Computed values

Formula & Space group & Method & Result \\
\hline
PbS2 & R-3m & hybrid DFT (HSE06) & calculated Eg (direct) 0.94 eV \\
orthorhombic K3Ni2O4 & Cmcm & r²SCAN+U & calculated Eg (direct) 1.03 eV \\
Cu3AsSe2S2 & Pmn21 & hybrid DFT (HSE06) & calculated Eg (direct) 0.60 eV \\
orthorhombic CuSbS & Pnma & hybrid DFT (HSE06) & calculated Eg (direct) 0.79 eV; ρ 5.26 g/cc; energy relative to the most stable decomposition products 13 meV/atom \\